{"formula": "a Si vacancy near the interface of pseudomorphic Si on Si0.75Ge0.25(001)", "case": "2.1 Å into the Si0.75Ge0.25 from interface 1, at a site bonded to 4 Si", "xc": "HSE06", "remark": "one site in one model; a nearby site is lower; a lower state of another sort isn't counted; this method missed its lab check", "energy of the +1/0 transition level relative to the valence-band edge of Si0.75Ge0.25 [eV]": 0.04, "conduction band minimum of Si0.75Ge0.25 minus the (+1/0) charge transition level [eV]": 0.97, "(+1/0) charge transition level above the Si VBM [eV]": 0.20, "E_CBM(Si) − ε(+1/0) [eV]": 0.78, "energy of the 0/-1 transition level relative to the valence-band edge of Si0.75Ge0.25 [eV]": 0.48, "conduction band minimum of Si0.75Ge0.25 minus the (0/-1) charge transition level [eV]": 0.53}
{"formula": "H_i near the SiO2/Si0.75Ge0.25(110) interface, Si0.75Ge0.25 strained to Si", "case": "2.2 Å into the Si0.75Ge0.25 from interface 1, bonded to 2 Si at charge +1, bonded to 1 Si at charge -1", "xc": "HSE06", "remark": "one site in one model; this method missed its lab check", "energy of the +1/0 transition level relative to the valence-band edge of Si0.75Ge0.25 [eV]": 0.34, "conduction band minimum of Si0.75Ge0.25 minus the (+1/0) charge transition level [eV]": 0.55, "ε(+1/0) − E_VBM, a-SiO2 [eV]": 4.15, "E_C − E_t (+1/0, a-SiO2) [eV]": 3.32, "energy of the 0/-1 transition level relative to the valence-band edge of Si0.75Ge0.25 [eV]": 0.67, "conduction band minimum of Si0.75Ge0.25 minus the (0/-1) charge transition level [eV]": 0.23}